DFT results

Calculations on LaNiON [Pmmm] with HSE06 yield a cell volume per atom of 12.9 Å³ per atom.